According to HSE06, a Ta interstitial (Taᵢ) in c-Si (charge 0, spin 1/2, about C3v symmetry, nucleus: Si with 4 Si at 2.32 to 2.40 Å and 1 Ta at 2.52 Å, 2.52 Å from the atom with the most spin) (remark: sensitive to the k-mesh; the isotropic part lacks core polarization) has an isotropic ²⁹Si hyperfine coupling a of 23.7 MHz and an axial ²⁹Si hyperfine coupling b (A∥ = a + 2b) of -1.66 MHz.
At the LC-ωPBE level, a near-interface Ge DB (three O back bonds) in nitrided GeO₂ on Ge(001) (5.1 Å into the amorphous GeO2 from interface 1, total charge 0, reaction: Ge• + H2 → Ge-H + H) (remark: one path at one site in one model; a doubtful saddle; no saddle lies above both ends; not checked against measurements) shows a forward barrier of 0.83 eV.
According to r2SCAN+rVV10, a Ga dangling bond (backed by three As) near the interface of HfO2 on GaAs(110) (1.0 Å into the GaAs from interface 2, the lower (110) face of GaAs against HfO2, total charge 0, reaction: Ga• + HF → Ga-F + H) (remark: one path at one site in one model; the released atom ends up bonded, not free; not checked against measurements) has a reaction energy (final less initial state) of -0.92 eV.
At the r2SCAN level, the Al vacancy on Al-terminated D513 Cu2Al3(0001) (top atoms shifted to the lowest form found in the cut's own cell) (remark: this method missed its lab check on pure metals' adatoms; this form of the face wouldn't be stable in equilibrium) shows a migration barrier of 0.91 eV and an activation energy of diffusion, formation plus migration (stoichiometric crystal at 300 °C) of 1.93 eV.
According to scalar-relativistic r2SCAN, an isolated pair of neutral S and Mn atoms (lowest electronic state found, relative to the separate atoms) (remark: not checked against measurements) has an interaction energy (0.5 Å apart) of 813.3 eV, an interaction energy (0.6 Å apart) of 475.0 eV, an interaction energy (0.7 Å apart) of 284.5 eV, an interaction energy (0.8 Å apart) of 165.7 eV, an interaction energy (0.9 Å apart) of 98.05 eV and an interaction energy (1 Å apart) of 60.31 eV.
According to PBEsol + Kubo-Greenwood, non-crystalline Sc₈₀Al₂₀ (melt-quenched, atoms at rest) (remark: the same calculation in r2SCAN missed its lab check on glasses; a learned potential made the glass) has a residual resistivity of 214 μΩ cm.
At the r2SCAN+rVV10//rev-vdW-DF2 level, the elementary step CH₃CH₂NHCH₃* → CH₃CHNHCH₃* + H* at the Ni/Si-terminated (111) surface of NiSi (remark: the same calculation in rev-vdW-DF2 missed its lab check; a much lower path may exist; no saddle was found on the path) shows an energy of the proposed path's top above the adsorbed reactant of 1.39 eV and an energy of the proposed path's top relative to the gas-phase reactant of -0.41 eV.
At the HSE06 on r2SCAN geometries level, a Zn atom (bonded to 4 O; 2.47 Å from the defect) at interstitial H (charge -1; as a hydroxyl; nearest metals Zn at 2.5 Å, Zn at 2.5 Å, In at 2.6 Å, In at 2.9 Å and In at 3.0 Å) in amorphous multicomponent oxide with In, Ga and Zn cations in a mole ratio of 4:2:3 (remark: such values missed their lab check; a learned potential made the glass; it may ionize in a larger cell; metals trap two of the electrons, and in HSE06 such forms are almost never as stable as charge +1) shows a quadrupole coupling C_Q of ⁶⁷Zn of -15.8 MHz.